DFT results

## LaMn2Si2 (#139), (101)-oriented surface, 7.4 Å slab
BLYP results
remark: doubtful: it includes the strain energy of another functional's geometry
surface formation energy: 1.20 J m-2

## PtPdZn2 (#47), (110)-oriented surface, 4.4 Å slab
PET-MAD-S 1.6 (machine-learned potential) results
surface formation energy: 1.37 J m-2